trigonal Li3CaB6C6 (P-31m, #162)
functional: r2SCAN with the coupling to phonons
electronic heat capacity coefficient γel (r2SCAN functional): 13.19 mJ/(mol K²)

orthorhombic Ho4CSe3 (Cmmm, #65)
functional: DFT (r2SCAN)
r2SCAN superconducting coherence length in the clean limit: 4288 nm
defect-free London length λL with the r2SCAN functional: 69 nm
electron–phonon coupling constant times mean square phonon energy in r2SCAN: 195 meV²
r2SCAN logarithmically averaged phonon energy ħω_log: 15.9 meV
defect-free depairing current density jdp: 0.00 MA/cm²